{"formula": "ZnTiAs2O6", "sg": "Cm", "xc": "r²SCAN shifted to the HSE06 gap", "photon energy at which the direct absorption coefficient reaches 1 μm⁻¹ [eV]": 4.36, "calculated absorption edge offset above E_g [eV]": 0.21, "photon energy at which the direct absorption coefficient reaches 10 μm⁻¹ [eV]": 4.49, "direct absorption coefficient at 589 nm [per μm]": 0.00, "limiting efficiency of a 0.5-micrometre-thick solar cell based on the direct absorption spectrum [%]": 0.0}
{"formula": "CuAlGe2S6", "sg": "C2/c", "xc": "DFT-r2SCAN", "electron m* at 28° relative to [101] [m0]": 0.56, "electron effective mass m_e* along the b direction [m0]": 0.70, "electron m* at 12° relative to [10−1] [m0]": 1.3}
{"formula": "AuSn2Te", "sg": "R-3m", "xc": "r²SCAN+rVV10", "σ_abs/V for a small spherical nanoparticle in water at λ = 400–700 nm [μm²/μm³]": 9.6, "σ_abs/V for a small spherical nanoparticle in water at λ = 700–1350 nm [μm²/μm³]": 2.3}
{"formula": "CaMgZn", "sg": "P-62m", "xc": "DFT-r2SCAN", "Zn 3d PDOS per atom integrated over occupied states": 10, "mean energy of the filled zinc 3d states measured from the Fermi level [eV]": -7.30}
{"formula": "MnPtZn", "sg": "P-62m", "xc": "DFT-r2SCAN", "net magnetic moment μ [Bohr magnetons per atom]": 0.0}
{"formula": "GeAsSe", "sg": "C2/m", "xc": "GW (G0W0@r²SCAN)", "calculated E_g (direct) [eV]": 1.39, "QP weight at the VBM": 0.77, "QP renormalization factor Z_CBM": 0.79, "calculated band gap including spin-orbit coupling [eV]": 1.26, "calculated smallest direct gap including spin–orbit coupling (SOC) [eV]": 1.39}
{"formula": "pyrochlore Gd2Ru2O7", "xc": "DFT-r2SCAN", "ratio of bulk modulus to shear modulus": 2.24, "longitudinal sound velocity [km/s]": 6.49, "S-wave velocity V_S [km/s]": 3.43, "average sound velocity [km/s]": 3.84, "characteristic Debye temperature Θ [K]": 497, "minimum lattice thermal conductivity κ_min [W/(m·K)]": 1.4}
{"formula": "Ba3MgGe2O8", "sg": "P-3", "xc": "DFT-r2SCAN", "valence-band separation E_v1 − E_v2 [eV]": 0.02}
{"formula": "NaBaScSi2O7", "sg": "P21/m", "xc": "DFT-r2SCAN", "bulk modulus B [GPa]": 96}
{"formula": "La2Pt4InAl3", "sg": "P-4m2", "xc": "DFT-r2SCAN", "elastic shear modulus [GPa]": 15.3, "E-modulus [GPa]": 44.2, "Poisson's ratio σ": 0.44, "volumetric mass density [g/cc]": 10.3, "bulk modulus [GPa]": 119, "universal anisotropy index A^U": 8.4}
{"formula": "CrMnGaC", "sg": "P-3m1", "xc": "DFT-r2SCAN", "intraband plasma frequency [eV]": 2.19, "RMS Fermi velocity [×10⁵ m/s]": 2.36, "product of electrical resistivity ρ and carrier mean free path λ [×10⁻¹⁶ Ω m²]": 26.0, "lowest plasma frequency ω_p [eV]": 1.41, "largest intraband plasma frequency [eV]": 2.49, "product of resistivity and electron mean free path along the most favourable axis [×10⁻¹⁶ Ω m²]": 20.8}
{"formula": "LaCuTa2O7Cl", "sg": "P4/mmm", "xc": "DFT-r2SCAN", "mean Bader charge on lanthanum atoms [e]": 2.20, "mean Bader charge on copper atoms [e]": 1.22, "mean Bader charge on tantalum atoms [e]": 3.01, "mean Bader charge on oxygen atoms [e]": -1.26, "mean Bader charge on chlorine atoms [e]": -0.61}
{"formula": "Ca3Sb2", "sg": "Pnma", "xc": "r²SCAN+rVV10", "average electron effective mass [m0]": 1.30}
{"formula": "LiCdCl3", "sg": "P21/m", "xc": "DFT-HSE06", "calculated E_g (direct) [eV]": 5.21, "calculated band gap including spin-orbit coupling [eV]": 5.20}
{"formula": "AgPdInF6", "sg": "P42nm", "xc": "DFT-r2SCAN", "net magnetic moment μ [Bohr magnetons per atom]": 0.0}
{"formula": "NaLiAg2Cl6", "sg": "C2/c", "xc": "r²SCAN+rVV10", "Ag-4d N(E_F) per eV per Ag atom": 0.22, "Cl-3p N(E_F) per eV per Cl atom": 0.15}